Calculated properties

Calculations on MoRe$_{7}$Al$_{4}$ in Cm with DFT (r2SCAN) yield a root-mean-square Fermi velocity of 4.95 10⁵ m/s, a plasma frequency along a of 4.52 eV, a plasma frequency along b of 4.43 eV and a plasma frequency along c of 4.10 eV.

Calculations on HfSnS3 in R-3 with HSE06+D3 yield a calculated band gap of 0.96 eV.

With DFT (PBEsol), we obtain for HfZrFe4Si2 in P4/mmm a bulk modulus of 226 GPa.

With DFT (r2SCAN), we obtain for BaSiS$_{3}$ in Pnma a calculated band gap of 2.69 eV.

With r²SCAN+rVV10, we obtain for the Sr$_{2}$Mg$_{3}$Se$_{5}$ (101) surface in C2/m an ionization energy of 5.11 eV.

Calculations on an interstitial H atom in Ti$_{2}$Ga$_{5}$Ge in P$\bar{4}$m2 with DFT (PBEsol) yield a binding energy of one added H atom of -0.71 eV, a volume that one added H atom takes up of 3.6 Å³ and a change of the cell's net moment with one H atom added of 0.00 μB.

With DFT (r2SCAN), we obtain for ZrVNi$_{4}$ in F$\bar{4}$3m a shear modulus of 96 GPa and a Young's modulus of 246 GPa.

With DFT (r2SCAN), we obtain for the ordered TiRu$_{2}$Sn$_{0.5}$Ge$_{0.5}$ (102) surface in I4$_{1}$/amd a surface energy of 2.29 J/m2.